Calculations on the reaction Ru(Me-amd)2(CO)2* + O* → Ru(Me-amd)2(CO)* + CO2* on Ru(10-15) (Me-amd: N,N'-dimethylacetamidinate) with optB88-vdW//rev-vdW-DF2 (remark: the same calculation in rev-vdW-DF2 missed its lab check; only an estimate, as no saddle converged) yield an E<sub>TS</sub> − E<sub>IS</sub>, with the reactants adsorbed separately as the initial state of 1.99 eV.

With RPBE//rev-vdW-DF2, we obtain for the reaction CH3C(CH2)CH3* + O* → CH3C(CH2)CH2* + OH* on Mo(110) an E<sub>TS</sub> − E<sub>IS</sub>, with the reactants adsorbed separately as the initial state of 1.34 eV.